transition-state theory on rev-vdW-DF2//r2SCAN+rVV10 run on amorphous SiO2 surface with an OH density of 4.1 nm⁻², HfI4 adsorbed on a full inhibitor layer of butylphosphonic acid (bound by BuPO3H2 + OH* → PC4H10O3* + H2O; 3.4 per nm²), less one molecule per cell,, 1.45 nm² of surface per supercell (remark: not checked against measurements; one patch of a glass that a learned potential made; the slab has a lower form; with estimated vibrations) finished: Arrhenius activation energy E_a,des for desorption of the intact molecule, T = 250 °C = 1.85 eV, log10 of the molecular desorption rate constant in s⁻¹ at 150 °C = -4.1, log10 of the molecular desorption rate constant in s⁻¹ at 250 °C = 0.1, log10 of the molecular desorption rate constant in s⁻¹ at 350 °C = 3.0